Computed values

Crystal; Symmetry; System; Functional; Remark; Result
cubic boron phosphide; -; interstitial molybdenum atom; HSE06 hybrid DFT; "a lower state may be missing; this method missed its lab check on levels"; "zero-phonon line for electron capture in charge state +1 1.27 eV; lattice relaxation energy for electron capture by the +1 charge state 0.15 eV; average phonon energy for electron capture in charge state +1 47 meV; lower limit of the Huang-Rhys parameter for electron capture at q = +1 3.2; classical nonradiative multiphonon (NMP) barrier for electron capture in charge state +1 2.04 eV; free-to-bound emission peak (radiative electron capture, initial q = +1) 1.11 eV"
orthorhombic ordered Hf0.5Zr0.5O2; Cmmm, #65; tungsten-for-zirconium substitution; r2SCAN with HSE06 band edges; -; "ZPL energy for hole capture by the +1 charge state 3.05 eV; lattice reorganization energy λ (h⁺ capture, initial q = +1) 1.14 eV; average phonon energy ⟨ħω⟩ for hole trapping at a defect of charge +1 80 meV; lower bound on the Huang–Rhys factor S for hole capture in charge state +1 14.3; classical barrier height Eb for nonradiative h⁺ capture at q = +1 0.79 eV; emission FWHM at 300 K for hole capture in charge state +1 0.75 eV"
tetragonal ordered Ge0.25Si0.75; P-4m2, #115; copper-for-germanium substitution, an ordered alloy; r2SCAN with HSE06 band edges; this method missed its lab check on levels; "ZPL energy for hole capture by the -1 charge state 0.47 eV; lattice reorganization energy λ (h⁺ capture, initial q = -1) 0.12 eV; average phonon energy ⟨ħω⟩ for hole trapping at a defect of charge -1 31 meV; lower bound on the Huang–Rhys factor S for hole capture in charge state -1 3.9; classical barrier height Eb for nonradiative h⁺ capture at q = -1 0.25 eV; emission FWHM at 300 K for hole capture in charge state -1 0.20 eV"
3C-SiC; F-43m; Be on C's site; HSE06 hybrid DFT; a charge may not be stable; "ZPL energy for hole capture by the 0 charge state 1.23 eV; lattice reorganization energy λ (h⁺ capture, initial q = 0) 0.43 eV; average phonon energy ⟨ħω⟩ for hole trapping at a defect of charge 0 78 meV; lower bound on the Huang–Rhys factor S for hole capture in charge state 0 5.5; classical barrier height Eb for nonradiative h⁺ capture at q = 0 0.37 eV; luminescence band maximum for radiative capture of a hole by the defect with charge 0 0.80 eV"
zinc-blende gallium(III) phosphide; -; interstitial arsenic atom; HSE06 hybrid DFT; "a lower state may be missing; this method missed its lab check on levels"; "ZPL energy for hole capture by the -1 charge state 1.35 eV; lattice reorganization energy λ (h⁺ capture, initial q = -1) 0.23 eV; average phonon energy ⟨ħω⟩ for hole trapping at a defect of charge -1 26 meV; lower bound on the Huang–Rhys factor S for hole capture in charge state -1 8.6; classical barrier height Eb for nonradiative h⁺ capture at q = -1 1.40 eV; luminescence band maximum for radiative capture of a hole by the defect with charge -1 1.13 eV"
rutile titania; P42/mnm, #136; silver-for-titanium substitution; HSE06 hybrid DFT; -; "ZPL energy for hole capture by the -3 charge state 1.82 eV; lattice reorganization energy λ (h⁺ capture, initial q = -3) 0.78 eV; average phonon energy ⟨ħω⟩ for hole trapping at a defect of charge -3 76 meV; lower bound on the Huang–Rhys factor S for hole capture in charge state -3 10.2; classical barrier height Eb for nonradiative h⁺ capture at q = -3 0.35 eV; luminescence band maximum for radiative capture of a hole by the defect with charge -3 1.05 eV"
alpha-gallium(III) oxide; -; interstitial copper atom; HSE06 hybrid DFT; "a lower state may be missing; this method missed its lab check on levels"; "ZPL energy for hole capture by the +1 charge state 2.80 eV; lattice reorganization energy λ (h⁺ capture, initial q = +1) 1.44 eV; average phonon energy ⟨ħω⟩ for hole trapping at a defect of charge +1 60 meV; lower bound on the Huang–Rhys factor S for hole capture in charge state +1 23.8; classical barrier height Eb for nonradiative h⁺ capture at q = +1 0.32 eV; luminescence band maximum for radiative capture of a hole by the defect with charge +1 1.36 eV"
wurtzite gallium(III) nitride; P63mc, #186; interstitial argon atom; DD-RSH-CAM; "the carriers may be the host's own; a lower state may be missing; this method missed its lab check on levels"; "ZPL energy for hole capture by the 0 charge state 1.82 eV; lattice reorganization energy λ (h⁺ capture, initial q = 0) 0.92 eV; average phonon energy ⟨ħω⟩ for hole trapping at a defect of charge 0 61 meV; lower bound on the Huang–Rhys factor S for hole capture in charge state 0 15.1; classical barrier height Eb for nonradiative h⁺ capture at q = 0 0.22 eV; luminescence band maximum for radiative capture of a hole by the defect with charge 0 0.91 eV"
2H-molybdenum diselenide; -; carbon-for-molybdenum substitution; r2SCAN+rVV10 with HSE06 band edges; -; "zero-phonon line for electron capture in charge state 0 0.90 eV; lattice relaxation energy for electron capture by the 0 charge state 0.08 eV; full width at half maximum of the emission band at 300 K for electron capture at charge 0 0.15 eV"
o-hafnia; Pca21, #29; interstitial phosphorus atom; r2SCAN with HSE06 band edges; a lower state may be missing; "ZPL energy for hole capture by the -1 charge state 3.32 eV; lattice reorganization energy λ (h⁺ capture, initial q = -1) 1.38 eV; emission FWHM at 300 K for hole capture in charge state -1 0.69 eV"
monoclinic Al7BN8; Cm, #8; carbon-for-nitrogen substitution, an ordered alloy, on the 2a site with 1 B + 3 Al neighbours at a mean 1.83 Å; DD-RSH-CAM; "a charge may not be stable; this method missed its lab check on levels"; "zero-phonon line for electron capture in charge state 0 3.80 eV; lattice relaxation energy for electron capture by the 0 charge state 1.15 eV; average phonon energy for electron capture in charge state 0 73 meV; lower limit of the Huang-Rhys parameter for electron capture at q = 0 15.7; classical nonradiative multiphonon (NMP) barrier for electron capture in charge state 0 1.53 eV; free-to-bound emission peak (radiative electron capture, initial q = 0) 2.65 eV"
hexagonal cadmium sulphide; -; carbon-for-cadmium substitution; HSE06 hybrid DFT; -; "zero-phonon line for electron capture in charge state +2 1.16 eV; lattice relaxation energy for electron capture by the +2 charge state 0.46 eV; average phonon energy for electron capture in charge state +2 30 meV; lower limit of the Huang-Rhys parameter for electron capture at q = +2 15.5; classical nonradiative multiphonon (NMP) barrier for electron capture in charge state +2 0.27 eV; free-to-bound emission peak (radiative electron capture, initial q = +2) 0.70 eV"